Computed values

## substrate-free HfO2 film with a thickness of 8 cation layers, cut parallel to the (011) plane of the polar Pca21 crystal, c-axis polarization, substitution of 2 Cl for one O on both sides of the slab (1 per side, cell area 37 Å²)
r2SCAN+rVV10 results
remark: the same calculation in HSE06 missed its lab check; it may have no barrier to the lower form; only metastable; the k-mesh can miss a band edge
ionization energy (IE) from the bulk VBM at the face with positive polarization charge: 8.05 eV
depth of the bulk valence band maximum below the vacuum level of the negative polar face: 9.44 eV